B4 Hf1 Sc1 (P6/mmm), (0001) slab by r2SCAN meta-GGA => work function φ 3.1 eV
Cu1 Fe1 (P4/mmm), (100) slab by r2SCAN meta-GGA => work function φ 4.4 eV